First-principles data

Compound & Space group & Case & Method & Result \\
\hline
MgZnW2O8 & P2 & - & DFT-PBE & effective mass of electrons 1.72 mₑ \\
Sn6S5Se & Amm2, orthorhombic & under 0.5 GPa & DFT-HSE06 & computed lowest direct band-gap energy E_dir 0.325 eV \\